Computed values

Calculations on tetragonal SrSiO3 (#82) with DFT (r2SCAN) yield an E_form of -3.1 eV/atom. Experimentally, SrSiO3 (C2/c) has a formation enthalpy of -1633.9 kJ/mol, or -3.3868 eV/atom (298 K).
With DFT (r2SCAN), we obtain for cubic AlBO3 (#198) an E_form of -2.8 eV/atom.
With r2SCAN+U, we obtain for monoclinic Mn4NCl5 (#15) an E_form of -1.2 eV/atom.
With DFT (r2SCAN), we obtain for tetragonal RaFe2AsP (#107) an E_form of -0.7 eV/atom.
Calculations on orthorhombic Cr3O2 (#66) with DFT (r2SCAN) yield an E_form of -1.2 eV/atom.
Calculations on rhombohedral Cr3WO6 (#148) with r2SCAN+U yield an E_form of -2.1 eV/atom.
With DFT (r2SCAN), we obtain for tetragonal LaCoO2F (#123) an E_form of -2.6 eV/atom.
Calculations on YHSe (P4/nmm) with DFT (r2SCAN) yield an E_form of -1.6 eV/atom.